gaseous InMe2(CH2tBu), name: dimethyl(neopentyl)indium / binary-encounter-Bethe (BEB) theory on Hartree-Fock orbitals with an ωB97M-V threshold (remark: this method missed its lab check) / maximum total electron-impact ionization cross section: 23.5 Å²
Al7BN8 (Cm, No. 8), potassium-for-aluminum substitution, ordered alloy, Wyckoff position 4b, coordinated by 4 N at an average distance of 1.90 Å / DD-RSH-CAM / trap level Et − Ev (2+/4+): 1.76 eV / trap depth Ec − Et (2+/4+): 4.14 eV / trap level Et − Ev (-/2+): 2.00 eV / trap depth Ec − Et (-/2+): 3.89 eV
alpha-cobalt metal, Va(Co)-mediated In(Co) diffusion, path: the lowest for long-range travel / DFT (PBEsol) / migration energy barrier: 1.30 eV
a-In–Ga–Zn–O with cation ratio In:Ga:Zn = 3:1:2, O atom (bonded to 2 In and 2 Zn; 2.98 Å from the defect) at an O vacancy holding one H (charge -1; as H on metal; the missing O was bonded to 1 In and 3 Zn; nearest metals Zn at 1.7 Å, Zn at 1.9 Å, In at 2.0 Å, Zn at 2.1 Å and Zn at 3.3 Å) / LAK on r²SCAN geometries (remark: such values missed their lab check; a learned potential made the glass; it may ionize in a larger cell; metals trap two of the electrons, and in HSE06 such forms are almost never as stable as charge +1) / ¹⁷O quadrupole coupling constant (C_Q): 2.90 MHz
CF4 adsorbed on bare TiN(111), ending in Ti, coverage 1.08 per nm², intact / r²SCAN+rVV10 (remark: this method missed its lab check; the slab's magnetism is unchecked; the slab's magnetism is probably much exaggerated) / Ead (negative values indicate attraction to the surface): -0.16 eV
nickel monoaluminide (Pm-3m, No. 221), tin diffusing by the vacancy mechanism, initial Sn substitution on the Ni sublattice with an Ni vacancy, most stable pair places Sn on an Al site, chemical-potential bounds set by the pure elements or zero vacancy formation energy, no other compounds considered / optB86b-vdW on r²SCAN geometries (remark: the same calculation in r2SCAN missed its lab check; an upper bound; diffusion in real samples may be far faster) / Ni-rich activation energy for diffusion via equilibrium vacancies: 2.87 eV / Al-rich activation energy for diffusion via equilibrium vacancies: 1.81 eV
tetragonal strontium titanium trioxide (I4/mcm, No. 140), iridium-for-titanium substitution, charge +1, spin 1, about C1 symmetry, nucleus: O with 1 Ir at 1.96 Å, 1 Ti at 2.00 Å and 2 Sr at 2.65 to 2.75 Å, 1.96 Å from the atom with the most spin, mean of 2 alike / PBEsol on HSE06 geometries (remark: some of the distortion may be the host's own) / ¹⁷O Fermi contact term: -0.94 MHz / anisotropic ¹⁷O hyperfine coupling constant b (A∥ = a + 2b): -5.51 MHz / ¹⁷O quadrupolar coupling constant CQ: -5.50 MHz / Voronoi spin population of the atom: 0.075 electrons
aluminium nitride, aluminum self-interstitial, spin-polarized, total moment 1 μB at charge state +2 and 0 μB at charge state +1 / r²SCAN + one-dimensional multiphonon theory with HSE06 coupling (remark: one charge is never the lowest (negative U); other routes probably dominate; such values missed their lab check badly, and real capture can be far faster) / direct nonradiative multiphonon electron capture cross section at T = 300 K, initial charge state +2: 1.6e-14 cm²